Calculated properties

When an Cu atom replacing Mo at the coincident-lattice interface between tetragonal MoSi2(110) and the N-terminated (000-1) face of wurtzite AlN (solute replacing the most compressed Mo atom, one per 0.71 nm², 4:9 surface-cell coincidence, 0.1° rotation, strain on AlN -2.8% and -3.1%) is calculated with r2SCAN (remark: not checked against measurements; an idealized interface, with no sites tried inside the AlN), the ΔE_seg from a substitutional site in bulk MoSi2 (negative = attractive) is -2.47 eV.
When one N atom on a free-standing h-BN sheet, one layer thick, with a 21.8° tilt boundary of pentagonal and heptagonal rings containing B–B bonds (landing site on approach from the lower side, the relaxed defect's two faces being inequivalent (one labelled upper)) is calculated with r2SCAN+rVV10, the guest height above the sheet's central plane is -1.37 angstrom, the Bader charge on N is -1.57 e, the local magnetic moment of N (PAW sphere) is 0.64 Bohr magnetons, the shortest distance between the guest N and the B atoms of the sheet is 1.43 angstrom, the maximum atomic displacement Δr_max within the membrane is 1.49 angstrom and the net magnetic moment is 1 Bohr magnetons.
We ran rev-vdW-DF2 on outward diffusion of F at the N-terminated ε-TaN(10-11) surface (most weakly bound atom of a 4.8 atoms/nm² F adlayer (4 per cell), the rest remaining adsorbed, from its most stable site at a depth of 2.15–4.3 Å to its most stable subsurface site within 2.15 Å of the surface) (remark: not checked against measurements; the saddle leads to a state with a displaced host atom) and found that its effective barrier for the overall process, ZPE not included is 1.31 eV, its ΔZPE‡ is -0.02 eV and its kinetic prefactor (300 °C) is 7.9e+12 s⁻¹.
When Mg on Si's site next to Si on N's site in β-Si3N4 (P63/m) (charge 0, spin 1/2, on the N site with 3 Si at a mean 1.73 Å, about Cs symmetry, nucleus: N with 3 Si at 1.75 to 1.87 Å and 1 Mg at 2.18 Å, 3.17 Å from the atom with the most spin) is calculated with r2SCAN on HSE06 geometries (remark: in a test radical the isotropic part was over 25% off the all-electron value), the ¹⁴N Fermi contact hyperfine constant is 6.96 MHz and the ¹⁴N dipolar HFCC A_dip (A∥ = A_iso + 2A_dip) is 0.60 MHz.
We ran rev-vdW-DF2 on the band of the symmetric Ru-O stretch of O bonded to three Ru (one mode per cell) at the reacting site after the step OMe* → O* + CH3* (earlier: OMe is adsorbed alone) on clean Ru(0001) (in-plane cell area of 1.0 nm²) (remark: the product may have lower forms) and found that its mean bond distance of the stretching bonds is 2.000 angstrom.
We ran HSE06 on C on O's site next to Ti on Ga's site in beta-Ga2O3 (C2/m) (charge 0, spin 1/2, on the Ga site with 6 O at a mean 2.00 Å and the O site with 3 Ga at a mean 1.87 Å, about Cs symmetry, nucleus: O with 3 Ga at 1.84 to 1.95 Å, 2.68 Å from the atom with the most spin) (remark: this charge is never the stable one) and found that its isotropic ¹⁷O HFCC is -26.8 MHz, its ¹⁷O dipolar hyperfine coupling T (A∥ = a_iso + 2T) is -7.47 MHz, its ¹⁷O nuclear quadrupole coupling e²Qq/h is 6.07 MHz, its EFG asymmetry parameter η is 0.07, its spin density integrated over the atom's Voronoi cell is 0.048 electrons and its local s-channel spin population (PAW-sphere projection) is 0.003 electrons.
When an Al-for-Si substitution complexed with a F interstitial in α-quartz silica (spin magnetic moments of 1 and 0 μB in charge states -1 and -2, respectively) is calculated with DD-r2SCAN (remark: it has rearranged away from the named sites; the pair isn't bound at some charges; one vibration describes it poorly; such values missed their lab check), the S (q = -1, from the q = -2 geometry) is 80, the ħΩ (charge -1, -1/-2 configuration coordinate) is 19 meV, the S (q = -2, from the q = -1 geometry) is 84, the ħΩ (charge -2, -1/-2 configuration coordinate) is 22 meV, the emission FWHM at 0 K for electron capture in charge state -1 is 0.55 eV and the emission linewidth at 0 K for hole capture by the -2 charge state is 0.54 eV.
When a Nb-for-Zr substitution complexed with a F interstitial in baddeleyite (zirconia) (charge +1, spin 1/2, about C1 symmetry, nucleus: Zr with 7 O at 2.07 to 2.29 Å and 1 F at 2.25 Å, 2.22 Å from the atom with the most spin) is calculated with r2SCAN on HSE06 geometries (remark: a lower, rearranged state exists; the isotropic part lacks core polarization; in a test radical the isotropic part was over 25% off the all-electron value), the b(⁹¹Zr) (axial hf coupling, A∥ = a + 2b) is -1.44 MHz.
We ran dielectric-dependent r2SCAN hybrid on r2SCAN geometries on Ge_Ga substitutional defect at a 30° Shockley partial with As core in gallium arsenide (GaAs) (F-43m) (Burgers vector 1/6⟨112⟩, line along ⟨110⟩, glide plane (111), core structure: glide set, with its core atoms paired along the line, one defect per 16.0 Å of line) (remark: the same calculation in r2SCAN missed its lab check in Si; only the best place tried, as it's hardly bound or is repelled; includes the potential of a charged line, which depends on the cell) and found that its defect–dislocation binding energy for q = +1, positive for attraction is 0.01 eV.
When an ordered monolayer of the alcohol C10H5F17O (R-OH → RO* + ½ H2, R = 1H,1H,2H,2H-perfluorodecyl) on clean Rh(111) (surface density 2.3 molecules per nm², 1 in each cell) is calculated with r2SCAN+rVV10 on rev-vdW-DF2 geometries (remark: this kind of calculation missed its lab check; such changes were mostly too negative), the Φ_coated − Φ_uncoated is -0.02 eV.
When a Sc-for-Ga substitution complexed with a N self-interstitial in wurtzite gallium nitride (spin magnetic moments of 2 and 1 μB in charge states +1 and 0, respectively) is calculated with HSE06 (remark: such energies were too low in their lab check), the vertical optical emission energy, conduction band to defect, charge +1 before capture is 0.57 eV, the vertical photoionisation energy for electron release from charge state 0 is 2.81 eV, the photon energy of vertical emission on hole capture at charge 0, if radiative is 0.41 eV and the vertical photoionization energy for hole emission from charge state +1 is 2.65 eV.
We ran HSE06 ΔSCF on r2SCAN+rVV10 geometries on a C atom (in C2CoNO3; bonded to O and Co; one of 2 alike) of the adsorbed product of the step Co(CO)3(NO) → Co(CO)2(NO)* + CO on HfO2(-111) (monoclinic, hydroxylated, 2.3 terminal OH nm⁻² + 2.3 bridging OH nm⁻²) (coverage 0.76 × 10¹⁴ cm⁻²) (remark: not checked against measurements; the product may have lower forms; less sure, as electrons probably drifted into a level that the hole pulls down) and found that its C 1s core-level shift with respect to the C atom bound to O and Co in gaseous Co(CO)3(NO) is -1.73 eV.